Calculated properties

a-In–Ga–Zn–O with cation ratio In:Ga:Zn = 2:1:1, Zn atom (bonded to 3 O and 1 H; to 4 O without the defect; 1.88 Å from the defect) at an O vacancy holding one H (charge -1; as H on metal; the missing O was bonded to 1 In, 2 Ga and 1 Zn; nearest metals Ga at 1.6 Å, Ga at 1.6 Å, Zn at 2.1 Å, In at 2.1 Å and In at 3.7 Å) by DFT-r2SCAN (remark: not checked against measurements; a learned potential made the glass; it may ionize in a larger cell; metals trap two of the electrons, and in HSE06 such forms are almost never as stable as charge +1; without the cell's charged background, about 0.2 eV higher per unit of positive charge; with the core hole its sign may differ) -> initial-state ΔBE(Zn 1s) vs. the Zn mean in the defect-free film 0.48 eV, defect-induced initial-state shift in the Zn 1s binding energy of the same atom 0.15 eV